SiH4 adsorbate on monoclinic HfO2(001) bearing 7.6 bridging F per nm² from fluorination, associative (non-dissociative) adsorption at 0.95 nm⁻²
functional: RPBE-D3//r2SCAN+rVV10
remark: not checked against measurements; one of several forms of this termination; the surface is metastable, as it has a lower form
adsorption energy (negative if bound): -0.33 eV

SiBr2 adsorbed on Si-terminated Mo5Si3(110)
functional: optB88-vdW//rev-vdW-DF2
remark: the same calculation in rev-vdW-DF2 missed its lab check
adsorption energy E_ads (negative = bound): -2.63 eV
E_form (ref. HBr(g), SiH4(g), H2(g)): -2.90 eV

HF adsorbed on Si(100)-(2×1), with one H on each dimer atom, coverage 0.85 per nm², intact
functional: ωB97M-V//r2SCAN+rVV10
remark: not checked against measurements
adsorption energy (negative if bound): -0.21 eV

SiO adsorbed on Ir(211)
functional: RPBE//rev-vdW-DF2
remark: the same calculation in rev-vdW-DF2 missed its lab check
adsorption energy E_ads (negative = bound): -3.33 eV
E_form (ref. H2O(g), SiH4(g), H2(g)): -1.98 eV

AlMe3 adsorbed on bare rutile GeO2(110), coverage 0.93 per nm², intact
functional: RPBE-D3//r2SCAN+rVV10
remark: not checked against measurements; the gap nearly closes, so it's sensitive to the cell and method; depends on the slab's thickness; counts from the monomer, though the vapour can be largely dimers; at best metastable, as a reacted form is lower in r2SCAN+rVV10
adsorption energy (negative if bound): -1.01 eV

SiMe2Cl2 adsorbed on bare α-Al2O3(0001), associative (non-dissociative) adsorption at 0.73 nm⁻²
functional: rev-vdW-DF2//r2SCAN+rVV10
remark: not checked against measurements; at best metastable, as a reacted form is lower in r2SCAN+rVV10
adsorption energy (negative if bound): -0.97 eV

atomic Cl adsorbed on bare θ-TaN(0001), ending in Ta, coverage of 1.12 nm⁻²
functional: vdW-DF2
remark: the same calculation in r2SCAN+rVV10 missed its lab check; the surface is metastable, as it has a lower form
adsorption energy (negative if bound): -4.49 eV
E_ads (vs. ½ Cl2): -3.35 eV

adsorbed atomic nitrogen on (0001)-oriented Ru bearing a complete hydrogen adlayer in fcc hollows, coverage of 0.99 nm⁻²
functional: RPA@PBEsol//r2SCAN+rVV10
remark: not checked against measurements; at best metastable, as a reacted form is lower in r2SCAN+rVV10; a bond of the surface opens
adsorption energy (negative if bound): -3.73 eV

AlMe2(OiPr) adsorbed on bare Cu(111), associative (non-dissociative) adsorption at 0.67 nm⁻²
functional: vdW-DF2
remark: the same calculation in r2SCAN+rVV10 missed its lab check; counts from the monomer, though the vapour can be largely dimers
adsorption energy (negative if bound): -0.66 eV

BCl3 adsorbed on hydroxylated monoclinic ZrO2(-111), with 4.5 bridging OH per nm², coverage 0.75 per nm², intact
functional: r2SCAN+rVV10
remark: not checked against measurements; a bond of the surface opens
adsorption energy (negative if bound): -2.67 eV

CO2* on CO-precovered Mo(110), 7.1 CO nm⁻², surface cell area 1.12 nm²
functional: r2SCAN+rVV10//rev-vdW-DF2
remark: the same calculation in rev-vdW-DF2 missed its lab check on clean surfaces
adsorption energy E_ads (negative = bound): -1.21 eV
change in adsorption energy relative to the clean surface (positive = weaker binding): 0.57 eV

adsorbed NbF5 on Si-terminated NbSi2(10-12)
functional: RPBE//rev-vdW-DF2
remark: the same calculation in rev-vdW-DF2 missed its lab check
adsorption energy E_ads (negative = bound): 0.67 eV
formation energy, ΔE_form, using solid Nb, HF gas and H2 gas as references: -3.98 eV

HfCl4 adsorbed on bare Ag(111), coverage 0.87 per nm², intact
functional: vdW-DF2
remark: the same calculation in r2SCAN+rVV10 missed its lab check
adsorption energy (negative if bound): -0.38 eV

Pt(acac)2/Pt(111), acac: acetylacetonate
functional: optB88-vdW//rev-vdW-DF2
remark: the same calculation in rev-vdW-DF2 missed its lab check
adsorption energy E_ads (negative = bound): -2.62 eV
formation energy w.r.t. Pt(s) + CH4(g) + H2O(g) + H2(g): 9.29 eV

SiH3(NiPr2) adsorbed on bare bixbyite Y2O3(111), coverage 0.52 per nm², intact
functional: HSE06-D3//r2SCAN+rVV10
remark: not checked against measurements
adsorption energy (negative if bound): -2.09 eV

atomic H adsorbed on bare Re(0001), coverage 0.95 per nm²
functional: rev-vdW-DF2
remark: the same calculation in r2SCAN+rVV10 missed its lab check
adsorption energy (negative if bound): -3.18 eV
E_ads (vs. ½ H2): -0.75 eV

CH3CCH–MoSi2(110) adsorption system (tetragonal substrate, molybdenum/silicon surface termination)
functional: r2SCAN+rVV10//rev-vdW-DF2
remark: the same calculation in rev-vdW-DF2 missed its lab check
adsorption energy E_ads (negative = bound): -3.16 eV
ΔEf [CH4(g)/H2(g) reference]: 2.15 eV

octafluorocyclobutane adsorbed on 4H-SiC(0001), with one OH on each top Si atom, associative (non-dissociative) adsorption at 1.02 nm⁻²
functional: RPBE-D3//r2SCAN+rVV10
remark: not checked against measurements; an idealized termination
adsorption energy (negative if bound): -0.22 eV

atomic Cl adsorbed on GaN(10-10), with one F on each top Ga and one H on each top N, coverage of 1.01 nm⁻²
functional: HSE06-D3//r2SCAN+rVV10
remark: not checked against measurements
adsorption energy (negative if bound): -0.33 eV
E_ads (vs. ½ Cl2): 0.98 eV

AlMe2(OiPr) adsorbed on bare Ni(111), associative (non-dissociative) adsorption at 1.20 nm⁻²
functional: rev-vdW-DF2
remark: the same calculation in r2SCAN+rVV10 missed its lab check; counts from the monomer, though the vapour can be largely dimers; at best metastable, as a reacted form is lower in r2SCAN+rVV10
adsorption energy (negative if bound): -1.52 eV

RuO4 adsorbed on the Al-terminated (100) face of RuAl after preadsorption of 6.5 CH3 species per nm², surface cell area 1.07 nm²
functional: RPBE//rev-vdW-DF2
remark: the same calculation in rev-vdW-DF2 missed its lab check on clean surfaces; the surface itself rearranges; the layer rearranges into a higher form than its reference, and a lower one may exist
adsorption energy E_ads (negative = bound): -3.40 eV
change in adsorption energy relative to the clean surface (positive = weaker binding): 2.84 eV

atomic H adsorbed on bare diamond(100), with symmetric dimers (2×1), coverage of 0.99 nm⁻²
functional: rev-vdW-DF2//r2SCAN+rVV10
remark: the same calculation in r2SCAN+rVV10 missed its lab check
adsorption energy (negative if bound): -3.91 eV
E_ads (vs. ½ H2): -1.48 eV

clean anatase TiO2(101) with adsorbed SiH3(NiPr2), associative (non-dissociative) adsorption at 0.86 nm⁻²
functional: rev-vdW-DF2//r2SCAN+rVV10
remark: not checked against measurements
adsorption energy (negative if bound): -0.75 eV

CO adsorbed on Al-terminated θ-CuAl2(001) precovered with 10.9 O per nm², 1.46 nm² cell
functional: r2SCAN+rVV10//rev-vdW-DF2
remark: the same calculation in rev-vdW-DF2 missed its lab check on clean surfaces; the surface itself rearranges; the layer rearranges into a higher form than its reference, and a lower one may exist; an adsorbed state may be short-lived; the layer has a lower arrangement that the search missed; may include a further rebuilding of the surface
adsorption energy E_ads (negative = bound): -1.50 eV
change in adsorption energy relative to the clean surface (positive = weaker binding): -0.70 eV

1,2,4-triazole adsorbed on Si0.5Ge0.5(100)-(2×1), with one H on each dimer atom, associative (non-dissociative) adsorption at 0.82 nm⁻²
functional: RPBE-D3//r2SCAN+rVV10
remark: not checked against measurements; one random arrangement of the alloy
adsorption energy (negative if bound): -0.26 eV

amorphous SiO2 with 4.1 F per nm², with adsorbed O3, associative (non-dissociative) adsorption at 0.69 nm⁻²
functional: ωB97M-V//r2SCAN+rVV10
remark: not checked against measurements; one small patch, and a learned potential made the glass; the surface is metastable, as it has a lower form
adsorption energy (negative if bound): -0.34 eV

Al/Rh-terminated RhAl(110) with adsorbed CH3C(CH2)OH
functional: optB88-vdW//rev-vdW-DF2
remark: the same calculation in rev-vdW-DF2 missed its lab check
adsorption energy E_ads (negative = bound): -1.06 eV
E_form (ref. CH4(g), H2O(g), H2(g)): 2.25 eV

SiH4 on Si-terminated C54 TiSi2(111) with a preadsorbed chlorine density of 7.3 × 10¹⁴ atoms/cm², surface cell area 1.36 nm²
functional: RPBE//rev-vdW-DF2
remark: the same calculation in rev-vdW-DF2 missed its lab check on clean surfaces; the surface itself rearranges; the layer rearranges into a lower form than its reference; may include a further rebuilding of the surface
adsorption energy E_ads (negative = bound): 0.15 eV

Al/Ni-terminated NiAl(110) with adsorbed CH2NH
functional: RPBE//rev-vdW-DF2
remark: the same calculation in rev-vdW-DF2 missed its lab check
adsorption energy E_ads (negative = bound): -0.37 eV
E_form (ref. CH4(g), NH3(g), H2(g)): 2.09 eV

adsorbed CHCOH on Co(0001)
functional: optB88-vdW//rev-vdW-DF2
remark: the same calculation in rev-vdW-DF2 missed its lab check
adsorption energy E_ads (negative = bound): -3.17 eV
E_form (ref. CH4(g), H2O(g), H2(g)): 2.26 eV

Ti(NMe2)4 adsorbed on bare amorphous InGaZnO4, associative (non-dissociative) adsorption at 0.86 nm⁻²
functional: RPBE-D3//r2SCAN+rVV10
remark: not checked against measurements; one small patch, and a learned potential made the glass; at best metastable, as a reacted form is lower in r2SCAN+rVV10
adsorption energy (negative if bound): -2.98 eV

Rh(acac)3 adsorbed on Si-terminated MnP-type RhSi(011) (axes b < a < c) precovered with 2.5 N(CH3)2 per nm², 1.58 nm² cell, acac: acetylacetonate
functional: optB88-vdW//rev-vdW-DF2
remark: the same calculation in rev-vdW-DF2 missed its lab check on clean surfaces
adsorption energy E_ads (negative = bound): -1.50 eV